We ran r2SCAN+rVV10 on ZnIn4P4S (space group R3m) and found that its net spin moment is 0.00 μB/atom.
We ran r²SCAN on PrSbTe (space group P4/nmm) and found that its density is 7.04 g cm⁻³, its decomposition energy ΔE_d (compound minus competing phases) is -85 meV atom⁻¹ and its N(E_F) is 0.23 per eV per atom.
We ran r²SCAN on Hf4C3N (space group C2/m) and found that its shear modulus μ is 206 GPa and its Young modulus is 487 GPa.
We ran r2SCAN+rVV10 on La3ZnCl3 (space group Pm-3m) and found that its ΔH_f is -1.77 eV/atom.
When Ti2Si3 (space group Fmmm) is calculated with r²SCAN, the net spin moment is 0.00 μB/atom.
When Y4Ge2N (space group I4/mmm) is calculated with r²SCAN, the atomic volume is 22.8 Å^3/atom.
When Rh7Pd (space group Fm-3m) is calculated with r²SCAN, the atomic volume is 13.9 Å^3/atom.
When Mg3TaIr4(113) (space group P4/mmm) is calculated with r²SCAN, the γ_surf is 2.36 J/m².